Calculated properties

With PBEsol, we obtain for SnSiO4 (Pc) a reciprocal of the direction-averaged inverse hole effective mass of 3.361 m₀.
Calculations on CdMgCl4 (P2/c) with LDA (remark: doubtful) yield a reciprocal of the direction-averaged inverse hole effective mass of 2.916 m₀.
Calculations on CdZn2MgO4 (Pm) with r2SCAN yield a reciprocal of the direction-averaged inverse hole effective mass of 0.717 m₀ and a ΔE_mix vs. Pm MgZn3O4 and Pm MgCd3O4 of 21.51 meV atom⁻¹.
Calculations on an atomically thin sheet of indium monotelluride (InTe) (R3m) (3-layer) with r2SCAN yield a reciprocal of the direction-averaged inverse hole effective mass of 0.900 m₀.
Calculations on Mg3CdSe2Te2 (Cmm2) with PBEsol yield a reciprocal of the direction-averaged inverse hole effective mass of 0.364 m₀.
With PBE, we obtain for Hf2Al8ZnMgN12 (Cm) a reciprocal of the direction-averaged inverse hole effective mass of 1.418 m₀.
Calculations on Ge2SSe (P21/m) with LAK yield a reciprocal of the direction-averaged inverse hole effective mass of 0.563 m₀.
With LDA, we obtain for an atomically thin sheet of PtSnSe4 (C2/m) (1L) a reciprocal of the direction-averaged inverse hole effective mass of 0.428 m₀.
Calculations on LaPb2PO6 (Fm-3m) with RPBE (remark: doubtful) yield a reciprocal of the direction-averaged inverse hole effective mass of 0.771 m₀.
Calculations on Zn3MgO4 (Cmc21) with AM05 yield a reciprocal of the direction-averaged inverse hole effective mass of 0.708 m₀.
With PBEsol, we obtain for Ga2InAsP2 (Cc) a reciprocal of the direction-averaged inverse hole effective mass of 0.145 m₀, a Voigt–Reuss–Hill shear modulus of 41.65 GPa, a modulus of elasticity (Hill average) of 105.0 GPa, a highest phonon frequency at q = 0 for the cell used in the calculation of 360.1 cm^-1, a ΔE_mix vs. Cc Ga3AsP2 and Cc In3AsP2 of 14.13 meV atom⁻¹ and a Poisson's ratio (Hill) of 0.260.
Calculations on Cs2K2Ag2SbBi (Pm) with PBE (remark: doubtful) yield a reciprocal of the direction-averaged inverse hole effective mass of 1.385 m₀.
Calculations on GaB3P4 (P-43m) with PBEsol yield a reciprocal of the direction-averaged inverse hole effective mass of 0.239 m₀, a Voigt–Reuss–Hill shear modulus of 110.9 GPa, a modulus of elasticity (Hill average) of 262.8 GPa, a highest phonon frequency at q = 0 for the cell used in the calculation of 710.6 cm^-1, a ΔE_mix vs. F-43m GaP and F-43m BP of 208.6 meV atom⁻¹ and a Poisson's ratio (Hill) of 0.184.
With LAK, we obtain for an atomically thin sheet of WSSe (R3m) (2-layer) a reciprocal of the direction-averaged inverse hole effective mass of 0.945 m₀.
Calculations on an atomically thin sheet of MoW2S5Te (Cm) (2-layer) with PBE yield a reciprocal of the direction-averaged inverse hole effective mass of 1.210 m₀.
With optB88-vdW, we obtain for SnPbO2Cl2 (Pc) a reciprocal of the direction-averaged inverse hole effective mass of 1.842 m₀.
Calculations on GaIn2ScO6 (R3) with PBEsol (remark: doubtful) yield a reciprocal of the direction-averaged inverse hole effective mass of 1.585 m₀.
With r2SCAN+D3(BJ), we obtain for a sheet of Bi2Sb4Se6Te3 (C2/m) (2 layers) a reciprocal of the direction-averaged inverse hole effective mass of 2.093 m₀.
With PBE, we obtain for NbLaPb2S5O (Pmm2) a reciprocal of the direction-averaged inverse hole effective mass of 0.507 m₀.
Calculations on Al2AsP (P21/m) with PBEsol yield a reciprocal of the direction-averaged inverse hole effective mass of 0.280 m₀, a Voigt–Reuss–Hill shear modulus of 38.12 GPa, a modulus of elasticity (Hill average) of 96.97 GPa, a highest phonon frequency at q = 0 for the cell used in the calculation of 420.2 cm^-1, a ΔE_mix vs. R-3m AlP and R-3m AlAs of 10.37 meV atom⁻¹ and a Poisson's ratio (Hill) of 0.272.
With mBJ, we obtain for CdZnMg6S8 (P-1) (remark: doubtful) a reciprocal of the direction-averaged inverse hole effective mass of 0.833 m₀.
Calculations on Zn3MgCd2O6 (Cm) with PBE yield a reciprocal of the direction-averaged inverse hole effective mass of 0.416 m₀ and a ΔE_mix vs. Cm CdZn2O3 and Cm CdMg2O3 of -1.373 meV atom⁻¹.
With PBEsol, we obtain for Bi3ScO4Se2 (Amm2) a reciprocal of the direction-averaged inverse hole effective mass of 0.677 m₀ and a highest phonon frequency at q = 0 for the cell used in the calculation of 556.7 cm^-1.
With PBEsol, we obtain for Al2BiScO6 (R3) a reciprocal of the direction-averaged inverse hole effective mass of 1.597 m₀.